{"compound": "Ge3Pt8Si5", "space_group": "Pm", "system": "neutral missing silicon atom (site 1 of 4), 32-atom supercell", "method": "r2SCAN meta-GGA", "mean outward shift of the defect site's first shell of neighbours [Å]": 0.000, "largest shift of a host atom [Å]": 0.193}
{"compound": "Cu(110) slab", "system": "6.3 Å thick film", "method": "r²SCAN+rVV10", "surface energy [J/m2]": 2.1, "expt.": "Cu (Fm-3m): mean surface energy 1.78 J/m²"}
{"compound": "MoS4Ti", "space_group": "P-6m2", "system": "neutral molybdenum antisite on the sulfur site (next to 3 Mo), 24-atom supercell", "method": "rev-vdW-DF2", "density of states within about 0.4 eV of the Fermi level [states/eV per atom]": 0.516}
{"compound": "Ta2O5", "space_group": "Cmmm", "system": "(010) surface, 19.7 Å film", "method": "GGA-PBE", "ionization energy [eV]": 5.6}
{"compound": "CSi4(100) slab", "space_group": "I-4m2", "system": "5.3 Å thick film", "method": "DFT-LDA", "remark": "doubtful: the cells may differ in a second way, such as a distortion that only some of them made, so their differences needn't come from the stated change", "work function [eV]": 5.2}
{"compound": "ZnSnSb2", "space_group": "I-42d", "system": "(110) surface, 8.9 Å film", "method": "r2SCAN meta-GGA", "remark": "doubtful: it includes the strain energy of another functional's geometry", "surface energy [J/m2]": 0.5}
{"compound": "MoO6W", "space_group": "P4/nmm", "system": "niobium substitutional on molybdenum, sublattice concentration 1/4", "method": "r2SCAN meta-GGA", "substitution energy [eV]": -0.9}
{"compound": "Ga9In3S9SeTe2", "space_group": "P31m", "system": "neutral interstitial indium, 24-atom supercell", "method": "vdW-DF-cx", "calculated widest gap near the Fermi level [eV]": 0.687, "calculated gap between filled and empty levels [eV]": 0.000}
{"compound": "Ga6SSe2Te3", "system": "2D sheet", "method": "GGA-PBEsol", "remark": "doubtful", "ionization energy [eV]": 5.0}
{"compound": "RuSiTi(001) slab", "space_group": "Pnma", "system": "3.6 Å thick film", "method": "r2SCAN meta-GGA", "work function [eV]": 4.0}
{"compound": "TeO2", "space_group": "P43212", "method": "HSE06@PBE", "calculated widest gap near the Fermi level [eV]": 4.114, "calculated gap between filled and empty levels [eV]": 4.114, "expt.": "optical gap 3.75 eV (α)"}
{"compound": "N2OTi2", "space_group": "Cmc2_1", "method": "MACE-MPA-0 (machine-learned potential)", "shear modulus (Hill average) [GPa]": 25.72, "Young's modulus (Hill average) [GPa]": 68.76, "Poisson's ratio (Hill average)": 0.337, "longitudinal speed of sound in a polycrystal [km/s]": 6.158, "transverse speed of sound in a polycrystal [km/s]": 3.057, "elastic Debye temperature [K]": 398.3}
{"compound": "Bi2Se4Zn", "space_group": "R-3m", "system": "2D sheet, 1L", "method": "PBE+D3(BJ)", "mean distance to the nearest neighbour [Å]": 2.776, "height between the outermost atoms [Å]": 10.00, "lattice constant a [Å]": 4.031}
{"compound": "Al2Li3(0001) slab", "space_group": "R-3m", "system": "14.0 Å thick film", "method": "rev-vdW-DF2", "remark": "doubtful: it includes the strain energy of another functional's geometry", "surface energy [J/m2]": 2.0}
{"compound": "GaP(110) slab", "system": "11.5 Å thick film", "method": "GGA-PBE", "electron affinity [eV]": 4.1, "expt.": "electron affinity 3.45 eV (single crystal, (110) face, cleaved surface, approximate preliminary value, photoemission)"}
{"compound": "Ti2CN", "space_group": "R-3m", "system": "(10-10) surface, 5.2 Å film", "method": "GGA-PBE", "density of states within about 0.2 eV of the Fermi level [states/eV per atom]": 0.665}
{"compound": "Al2B6Fe", "space_group": "R-3m", "method": "GGA-PBE", "density of states within about 0.4 eV of the Fermi level [states/eV per atom]": 0.201, "spin polarisation near the Fermi level [%]": 34.36, "shear modulus (Hill average) [GPa]": 119.5, "Young's modulus (Hill average) [GPa]": 300.2, "elastic constant C11 [GPa]": 522.0, "elastic constant C12 [GPa]": 145.4}
{"compound": "BiSb3Se2Te4", "space_group": "Cm", "system": "2D sheet, number of layers: 2", "method": "PBE+D3(BJ)", "cleavage energy [J/m2]": 0.4}
{"compound": "BiFeO6Sc2", "space_group": "R3", "system": "neutral interstitial bismuth, pure-element reservoirs, 40-atom supercell", "method": "SCAN", "remark": "doubtful: it includes the strain energy of another functional's geometry", "formation energy [eV]": 4.6}
{"compound": "AlInP2", "space_group": "P3m1", "method": "GGA-PBEsol", "lattice constant a [Å]": 4.009, "lattice constant c [Å]": 19.68}
{"compound": "HfZr2AlC4", "space_group": "Pmmm", "system": "neutral C vacancy (next to 2 Al, 2 Hf and 2 Zr), 32-atom cell, from the pure elements", "method": "GGA-PBEsol", "formation energy [eV]": -1.2}
{"compound": "MgO6Sn5", "space_group": "Pmm2", "method": "PBE+D3(BJ)", "shear modulus (Hill average) [GPa]": 22.54, "Young's modulus (Hill average) [GPa]": 56.31, "Poisson's ratio (Hill average)": 0.249}
{"compound": "MgPb4Se3Te2", "space_group": "Cm", "method": "mBJ", "hole mass (harmonic mean over directions) [m_e]": 0.244}
{"compound": "Ge3N8Si3", "space_group": "R3", "method": "GGA-PBEsol", "lattice constant a [Å]": 9.373, "lattice constant c [Å]": 5.755}